Calculated properties

compound & symmetry & method & result & expt. \\
\hline
Sr2ScNbO6 & P21/c & r2SCAN+rVV10 & crystallographic density D_x 5.23 g cm⁻³; formation energy ΔE_cp relative to the most competing phases -68 meV per atom; cohesive energy E_c 6.68 eV per atom & - \\
Cr4GaAlC2 & P-6m2, #187 & r2SCAN & crystallographic density D_x 6.04 g cm⁻³; formation energy ΔE_cp relative to the most competing phases -2 meV per atom; cohesive energy E_c 4.56 eV per atom; electronic density of states at the Fermi level N(E_F) 0.46 per eV per atom & - \\
molybdenum dinitride & P-6m2, #187 & r2SCAN & crystallographic density D_x 7.26 g cm⁻³; formation energy ΔE_cp relative to the most competing phases 41 meV per atom; cohesive energy E_c 5.47 eV per atom & - \\
In2AlAs3 & I-4m2, #119 & r2SCAN+rVV10 & crystallographic density D_x 5.09 g cm⁻³; formation energy ΔE_cp relative to the most competing phases 13 meV per atom; cohesive energy E_c 3.47 eV per atom & - \\
KLa2NbO6 & C2/m, #12 & r2SCAN & crystallographic density D_x 5.32 g cm⁻³; formation energy ΔE_cp relative to the most competing phases -32 meV per atom; cohesive energy E_c 6.50 eV per atom & - \\
copper tungsten selenide & I-42m, #121 & r2SCAN+rVV10 & crystallographic density D_x 6.33 g cm⁻³; formation energy ΔE_cp relative to the most competing phases 6 meV per atom; cohesive energy E_c 4.29 eV per atom & - \\
YVO2(SeO3)2 & P21/c, #14 & r2SCAN & crystallographic density D_x 3.63 g cm⁻³; formation energy ΔE_cp relative to the most competing phases 11 meV per atom; cohesive energy E_c 5.04 eV per atom & YVO2(SeO3)2 (phase not stated): density 4.571 g/cm³ (orthorhombic, space group Amb2 setting, X-ray diffraction) \\
dhcp praseodymium & - & r2SCAN & crystallographic density D_x 6.40 g cm⁻³; formation energy ΔE_cp relative to the most competing phases 0 meV per atom; electronic density of states at the Fermi level N(E_F) 1.26 per eV per atom & density 6.77 g/cm³ (α, hexagonal, 293 K) \\
AgInGeSe4 & I-4, #82 & r2SCAN+rVV10 & crystallographic density D_x 5.57 g cm⁻³; formation energy ΔE_cp relative to the most competing phases -17 meV per atom; cohesive energy E_c 3.38 eV per atom & - \\
Sr2CoN2 & I4/mmm & r2SCAN & crystallographic density D_x 4.70 g cm⁻³; formation energy ΔE_cp relative to the most competing phases -3 meV per atom; cohesive energy E_c 4.26 eV per atom & - \\
zinc orthotellurate & C2/c, #15 & r2SCAN & crystallographic density D_x 6.15 g cm⁻³; formation energy ΔE_cp relative to the most competing phases 6 meV per atom; cohesive energy E_c 3.84 eV per atom & - \\
Ca3AlGe3 & Imm2, #44 & r2SCAN & crystallographic density D_x 3.59 g cm⁻³; formation energy ΔE_cp relative to the most competing phases 54 meV per atom; cohesive energy E_c 3.70 eV per atom; electronic density of states at the Fermi level N(E_F) 0.40 per eV per atom & - \\